{"compound": "Sn4SiGe5", "space_group": "Imm2", "system": "+3% uniaxial strain along [010]", "method": "DFT-r2SCAN", "longest distance from Sn to its first shell of neighbours [Å]": 2.784, "mean transverse strain [%]": -0.689}
{"compound": "O2PbSn", "space_group": "Pma2", "system": "biaxial ε_∥ = +1%, (001) plane", "method": "rev-vdW-DF2", "longest distance from Sn to its first shell of neighbours [Å]": 2.432, "strain normal to the (001) plane [%]": -0.398}
{"compound": "O6Pb2SnTi", "space_group": "Pmm2", "method": "DFT-PBEsol", "longest distance from Sn to its first shell of neighbours [Å]": 2.145}
{"compound": "Ge2Se3Sn2Te", "space_group": "Pm", "system": "-0.8% strain applied along the [010] axis", "method": "rev-vdW-DF2", "longest distance from Sn to its first shell of neighbours [Å]": 3.496, "mean transverse strain [%]": 0.228}
{"compound": "Ge2O8SiSn", "space_group": "Immm", "system": "biaxial ε_∥ = -1.6%, (010) plane", "method": "DFT-PBEsol", "longest distance from Sn to its first shell of neighbours [Å]": 2.015, "strain normal to the (010) plane [%]": 0.641}
{"compound": "C8Si7Sn", "space_group": "Pm", "system": "biaxial ε_∥ = +1.5%, (001) plane", "method": "DFT-PBE", "longest distance from Sn to its first shell of neighbours [Å]": 2.145, "strain normal to the (001) plane [%]": -0.329}
{"compound": "GeSn", "space_group": "Pmma", "system": "-1.6% strain applied along the [100] axis", "method": "DFT-PBEsol", "longest distance from Sn to its first shell of neighbours [Å]": 2.776, "mean transverse strain [%]": 0.512}
{"compound": "Ag3CuIn2Sn2", "space_group": "Pm", "system": "biaxial ε_∥ = +2.4%, (100) plane", "method": "DFT-PBE", "longest distance from Sn to its first shell of neighbours [Å]": 3.782, "strain normal to the (100) plane [%]": -2.823}
{"compound": "GeO8SiSn2", "space_group": "Pmmm", "system": "biaxial ε_∥ = -0.5%, (001) plane", "method": "DFT-PBEsol", "longest distance from Sn to its first shell of neighbours [Å]": 2.046, "strain normal to the (001) plane [%]": 0.185}
{"compound": "GeSiCSn", "space_group": "Pmm2", "system": "at 20 GPa", "method": "DFT-PBEsol", "longest distance from Sn to its first shell of neighbours [Å]": 2.143, "change in volume [%]": -14.86}
{"compound": "BaO8P2Sn", "space_group": "C2/m", "system": "+0.8% strain applied along the [001] axis", "method": "DFT-PBEsol", "longest distance from Sn to its first shell of neighbours [Å]": 2.062, "mean transverse strain [%]": -0.153}
{"compound": "GeSe2Sn", "space_group": "Pmn21", "system": "biaxial ε_∥ = -2.25%, (010) plane", "method": "rev-vdW-DF2", "longest distance from Sn to its first shell of neighbours [Å]": 2.800, "strain normal to the (010) plane [%]": 1.085}